HF reaction at H2Si in the hydrogen-capped cyclic Si3O3 cluster / CCSD(T) (PySCF, jul-cc-pV(D+d)Z) / E_act 0.673 eV